Computed values

Formula & Symmetry & System & measured & Theory & Remark & Result \\
\hline
monoclinic MoBa$_3$O$_6$ & P2$_1$/c, monoclinic & - & - & an optimally tuned hybrid with spin-orbit coupling & - & theoretical energy gap 3.94 eV \\
rhombohedral VTeSe & R3m, rhombohedral & - & - & r2SCAN+rVV10 & - & sliding barrier ΔE$_{slide}$ 2.39 meV/Å^2; interlayer slip barrier (harder-to-shear interface if there are two) 2.39 meV/Å^2 \\
monoclinic NbTa$_2$C$_2$(10$\bar{1}$) surface & C2/c, monoclinic & - & - & r²SCAN & - & surface energy per unit area 2.28 J m⁻² \\
rhombohedral Bi$_3$AsTe$_6$ & R3m, rhombohedral & - & - & HSE06 & - & volume 34.3 A^3/atom \\
tetragonal AlHf$_4$Si & I422, tetragonal & - & - & r²SCAN & - & K$_0$ 132 GPa \\
orthorhombic Zn$_3$Ca(132) surface & Cmcm, orthorhombic & - & - & r²SCAN & - & surface energy per unit area 0.86 J m⁻² \\
La3Ag5Zn6 & Immm & - & - & r²SCAN & - & K$_0$ 75 GPa \\
CaGeF6 & Fm-3m & - & - & r²SCAN & - & net spin moment 0.00 μB/atom \\
tetragonal Mo$_3$Si$_4$ & I4/mmm, tetragonal & interstitial S atom (S$_{\mathrm{i}}$) & - & r²SCAN & - & relaxation volume of one S interstitial 21.2 Å3; change in the cell's net magnetic moment due to a single sulfur interstitial 0.00 Bohr magnetons \\
monoclinic Ge$_2$SiO$_6$ & C2/c, monoclinic & - & - & r²SCAN & - & net spin moment 0.00 μB/atom \\
tetragonal Cu$_2$YSb$_2$ & P4/nmm, tetragonal & - & - & r²SCAN & - & net spin moment 0.00 μB/atom \\
trigonal Ti$_4$Mg$_2$O$_9$(0001) surface & P$\bar{3}$c1, trigonal & - & - & RPBE & - & E$_{ads}$(H) from RPBE -0.65 eV \\
hexagonal InPdTh & P$\bar{6}$2m, hexagonal & - & - & r²SCAN & - & formation enthalpy -0.81 eV per atom \\
tetragonal Bi$_3$Hf$_4$Te & P4mm, tetragonal & - & - & r2SCAN+rVV10 & - & volume 25.9 A^3/atom \\
triclinic Ga$_2$Mg$_3$Se$_6$ & P1, triclinic & neutral Mg vacancy (VMg), magnesium-rich environment & - & r2SCAN+rVV10 & - & E$_{form}$ 3.84 eV \\
In3AsSe6 & P-1 & - & - & r2SCAN+rVV10 & - & volume 27.5 A^3/atom \\
spinel Cr$_2$MnS$_4$ & Fd$\bar{3}$m, cubic & - & - & r²SCAN & - & density 3.70 g/cc; decomposition energy ΔE$_d$ (compound minus competing phases) -26 meV per atom; cohesion energy 4.25 eV per atom \\
orthorhombic ordered Ga$_{0.2}$Al$_{0.8}$Sb(110) surface & Imm2, orthorhombic & - & - & r2SCAN+rVV10 & - & surface energy per unit area 0.87 J m⁻² \\
tetragonal Ga$_5$CoY(112) surface & P4/mmm, tetragonal & - & - & r²SCAN & on (112), with the saddle 0.01 eV below the gas & kinetic barrier to dissociative adsorption of H$_2$O gas with the r2SCAN meta-GGA 0.00 eV \\
orthorhombic HfGe(011) surface & Immm, orthorhombic & - & - & r²SCAN & - & surface energy per unit area 1.31 J m⁻² \\
rhombohedral Ga$_2$Sr$_3$O$_6$(11$\bar{2}$6) surface & R$\bar{3}$c, rhombohedral & - & - & r²SCAN & - & surface energy per unit area 1.12 J m⁻² \\
tetragonal AlNbIr$_2$ & I4/mmm, tetragonal & - & - & r²SCAN & - & modulus of elasticity in shear 97 GPa; elastic modulus 260 GPa \\
rhombohedral ThSmN$_2$ & R$\bar{3}$m, rhombohedral & - & - & r²SCAN & - & formation enthalpy -1.77 eV per atom \\
CeCuSi2 & Cmcm & - & - & r²SCAN & - & net spin moment 0.00 μB/atom \\
trigonal AgScPo$_2$ & P$\bar{3}$m1, trigonal & - & - & HSE06 & - & theoretical min. direct gap 1.25 eV; bandgap calculated with spin–orbit coupling (SOC) 0.00 eV \\
MgHg2Cd2Te5 & I-4m2 & interstitial O & - & r2SCAN+rVV10, against HSE06's band edges & - & acceptor transition level relative to the valence band maximum 0.81 eV; ionisation energy of the defect's deepest level with respect to the closer band edge 0.24 eV \\
wurtzite InSb & P63mc & - & InSb (zincblende, F-43m): band gap 0.17 eV (300 K) & QSGW & - & minimum direct band gap (QSGW) 0.43 eV \\
orthorhombic In$_2$O$_3$ & Pbcn, orthorhombic & - & In2O3 (cubic, Ia-3): electron mass 0.3 m_e & r2SCAN+rVV10 & - & DOS effective mass of electrons m$_{de}$ 0.18 m0; hole DOS mass 11.68 m0; minimum energy separation to the next conduction band for states near the CBM 3.72 eV; smallest principal value of the conduction-band effective mass tensor 0.18 m0; maximum directional electron effective mass 0.19 m0; splitting between the spin-up and spin-down conduction band minima 0.00 eV \\
orthorhombic GaPd$_2$Ba & Pmmn, orthorhombic & - & - & r2SCAN+rVV10 & - & modulus of elasticity in shear 20 GPa; elastic modulus 54 GPa \\
monoclinic InRb$_2$Ge$_4$As$_7$(20$\bar{1}$) surface & Cm, monoclinic & - & - & r2SCAN+rVV10 & perhaps lowered by a distortion & surface energy per unit area 0.45 J m⁻² \\
ludwigite-type Ni$_2$CrO$_5$B & - & - & - & r2SCAN+U & - & density 5.17 g/cc; decomposition energy ΔE$_d$ (compound minus competing phases) -42 meV per atom \\
CaMgTi2O6 & R3 & interstitial Na & - & r2SCAN, against HSE06's band edges & - & donor ionization energy 1.00 eV; acceptor transition level relative to the valence band maximum 4.79 eV; ionisation energy of the defect's deepest level with respect to the closer band edge 1.00 eV \\